| crystal | space group | method | remark | ΔHf [eV/atom] | expt. |
|---|---|---|---|---|---|
| Cd2SbTaAs4 | Pmm2, #25 | revTPSS | - | 0.16 | - |
| HfTi2Si3 | Cmmm, #65 | PET-OMAD-S (machine-learned potential) | - | -0.56 | - |
| TaRhIrCo | Pmmm, #47 | vdW-DF | doubtful: it includes the strain energy of another functional's geometry | -0.48 | - |
| In3Sn | Pmmn, #59 | LDA | doubtful: it includes the strain energy of another functional's geometry | 0.02 | - |
| GdYV2O8 | I-4m2, #119 | PBE | - | -3.03 | - |
| BCT-ZnO | - | PBE+D3(BJ) | - | -1.42 | ZnO (wurtzite, P63mc): formation enthalpy -350.5 kJ/mol (298.15 K) |
| Al6P5As | Pmm2, #25 | LDA | - | -0.61 | - |
| NbMo2ReS8 | P3m1, #156 | PBE+D3(BJ) | - | -0.90 | - |
| AlBNP | Pmm2 | LAK | doubtful: it includes the strain energy of another functional's geometry | -0.34 | - |
| InGaAl4N6 | Cm | PBE | doubtful: it includes the strain energy of another functional's geometry | -0.94 | - |
| Cd2Mg2S3Te | P3m1 | PET-OMat-S (machine-learned potential) | - | -0.92 | - |
| HfTi2TaO8 | Pm, #6 | r2SCAN | - | -3.32 | - |
| Cd6SnSe7 | I4/mmm, #139 | PET-OMat-S (machine-learned potential) | - | -0.47 | - |
| NaLaTi2O6 | I-42m, #121 | LDA | doubtful: it includes the strain energy of another functional's geometry | -3.37 | - |
| Cu4Ga4S3Se5 | P3m1 | SevenNet-l3i5 (machine-learned potential) | doubtful: it includes the strain energy of another functional's geometry | -0.26 | - |
| B2 TaW | - | PBE | - | -0.09 | - |
| YScO3 | Pnma, #62 | SevenNet-0 (machine-learned potential) | - | -3.57 | - |
| NaReO4 | I41/amd, #141 | r2SCAN+rVV10 | - | -1.87 | NaReO4 (I41/a): formation enthalpy -1057.1 kJ/mol (298 K) |
| Sc2Ga3Al3N8 | Pm | PBE | doubtful: it includes the strain energy of another functional's geometry | -1.06 | - |
| TiSi4C4Sn | P3m1, #156 | r2SCAN | doubtful: it includes the strain energy of another functional's geometry | 0.18 | - |
| Zr3C2 | P63/mmc, #194 | SCAN | doubtful: it includes the strain energy of another functional's geometry | -0.87 | - |
| NbTi3Si4 | Pmmm, #47 | LDA | doubtful: it includes the strain energy of another functional's geometry | -0.55 | - |
| SnSiCO6 | P2, #3 | PBE | - | -1.60 | - |
| Fe3Co | P4/mmm, #123 | vdW-DF-C09 | - | -0.02 | - |